First-principles data

Task: estimate the MACE-MPA-0 (machine-learned potential) result for iron platinum (Amm2) (remark: without LO-TO splitting).
Answer: highest zone-center phonon 190 cm⁻¹

Q: What does rSCAN give for Li2GeSe3 (Imm2) (biaxial ε∥ = -1%, (001) plane)?
A: The volume is 23.4 Å³ per atom.

Q: What does DFT-PBEsol give for NbCoSi2 (P4/nmm)?
A: The bulk modulus is 190 GPa.

Task: estimate the MS-PBEl result for Ta4W3 (I4/mmm).
Answer: volume 16.7 Å³ per atom

Task: estimate the SCAN result for SrMg6InGa (P4mm).
Answer: density of states within about 0.4 eV of the Fermi level 0.378 states/eV per atom and energy of mixing from SrMg6Ga2 and SrMg6In2 in the P4/mmm structure 0.571 meV/atom

Q: What does DFT-PBEsol give for NbW3CN3 (Pmm2)?
A: The density of states within about 0.2 eV of the Fermi level is 0.385 states/eV per atom, the shear modulus (Hill average) is 231.5 GPa, the Young's modulus (Hill average) is 580.1 GPa, the Poisson's ratio (Hill average) is 0.253, the longitudinal speed of sound in a polycrystal is 7.029 km/s and the transverse speed of sound in a polycrystal is 4.044 km/s.

Q: What does DFT-r2SCAN give for NbRuCo2 (P4/mmm) (+3% shear strain between [001] and [110]) (remark: without LO-TO splitting)?
A: The highest zone-center phonon is 246 cm⁻¹.

Q: What does r2SCAN+D3(BJ)-ATM give for chalcopyrite ZnSiSb2?
A: The formation energy is -0.01 eV per atom.

Task: estimate the rev-vdW-DF2 result for TiSnTaSe6 (P3m1) (-2% biaxial strain in the (10-10) plane).
Answer: density of states within about 0.2 eV of the Fermi level 0.354 states/eV per atom

Q: What does PET-MAD-S 1.6 (machine-learned potential) give for HgZn2SSe2 (Cm) (remark: without LO-TO splitting)?
A: The highest zone-center phonon is 293 cm⁻¹.

Task: estimate the SCAN+rVV10 result for RbAsS2 (Cc) (-1% biaxial strain in the (010) plane).
Answer: calculated smallest direct gap 2.206 eV

Q: What does DFT-PBEsol give for ordered Sr0.75Ca1.25As (C2) (applied [010]–[001] shear of +1.12%)?
A: The calculated band gap is 0.00 eV.

Task: estimate the DFT-PBEsol result for Y2O (Fddd).
Answer: volume 19.4 Å³ per atom

Task: estimate the DFT-r2SCAN result for LaIrAs (I41md) (+2% biaxial strain in (100), no Poisson relaxation).
Answer: mean distance to the nearest neighbour 2.746 Å, shortest distance from As to its first shell of neighbours 2.482 Å and longest distance from As to its first shell of neighbours 2.511 Å

Q: What does r2SCAN+rVV10 give for In4Si3GeO14 (Pm)?
A: The volume is 11.8 Å³ per atom.

Q: What does DFT-PBEsol give for BaAgSn3 (I4mm)?
A: The lowest optical phonon at the zone centre (negative if imaginary) is 53.13 cm⁻¹.